DFT results

With PBE0-D3(BJ)/SMD//B3LYP-D4, we obtain for the aqueous Si(OSiH3)3-OSiH3 + HF reaction (Si–O cleavage, SiO2 cluster model) (3 further explicit waters, etchant at 1 mol/L, associative path) (remark: this method missed its lab check; in ωB97M-V/SMD it lies below a neighboring minimum, so is no barrier from that side) a Gibbs energy of the second transition state relative to the separated reactants (H transfer, 25 °C) of 55.4 kJ/mol and a Gibbs energy of the third transition state relative to the separated reactants (Si-O breaks, 25 °C) of 59.5 kJ/mol. Calculations on Si-substituted Pca2₁ Hf0.5Zr0.5O2, 9.38% of cation sites (stress-free, one quasi-random Zr15Hf14Si3O64 cell) with LDA (remark: not checked against measurements) yield a mean optical permittivity of 5.21. Calculations on the reaction Ti(N(CH3)2)3Cp(g) + 3 AlH3(N(CH3)3)(g) → Al3Ti(s) + 3 N(CH3)3(g) + 3 CH3NCH2(g) + 3/2 C2H4(g) + 3/2 H2(g) + 2 CH4(g) with optB88-vdW//rev-vdW-DF2 (remark: this method missed its lab check, putting depositions too far uphill) yield an electronic reaction energy of 2.64 eV, a reaction free energy with each gas at 1 bar (200 °C) of -2.17 eV, a reaction free energy with each gas at 1 bar (300 °C) of -3.16 eV and a reaction free energy with each gas at 1 bar (400 °C) of -4.15 eV. Calculations on an O atom (in CH3O3S; bonded to S, and to Si of the surface) of the adsorbed product of the step OH* + MeSO3H → O3SMe* + H2O on amorphous SiO2 surface at a coverage of 4.1 OH per nm² (coverage 0.69 per nm²) with PBEsol ΔSCF on r2SCAN+rVV10 geometries (remark: not checked against measurements; one small patch, and a learned potential made the glass; the surface is metastable, as it has a lower form; the product may have lower forms) yield a core-level O 1s binding-energy shift (relative to O bonded to S in gaseous MeSO3H) of 0.90 eV.